| Crystal | Space group | System | Theory | Result |
|---|---|---|---|---|
| alpha-Al2O3 | R-3c | Bi on Al's site, charge -1, spin 1/2, about C3 symmetry, nucleus: Al with 6 O at 1.85 to 2.00 Å, 4.65 Å from the atom with the most spin, mean of 3 alike | PBEsol on HSE06 geometries | quadrupole coupling eQVzz/h of ²⁷Al 2.61 MHz; net spin on the atom (in its Voronoi cell) 0.004 electrons |
| wurtzite AlN | P63mc | Os on Al's site, charge +3, spin 1, about C3v symmetry, nucleus: Al with 4 N at 1.84 to 2.03 Å, 3.1 Å from the atom with the most spin, mean of 3 alike | DFT-HSE06 | quadrupole coupling eQVzz/h of ²⁷Al 15.2 MHz; field-gradient asymmetry η 0.31; net spin on the atom (in its Voronoi cell) 0.012 electrons; net s spin on the atom (in its PAW sphere) 0.002 electrons; net p spin on the atom (in its PAW sphere) 0.006 electrons; net d spin on the atom (in its PAW sphere) 0.003 electrons |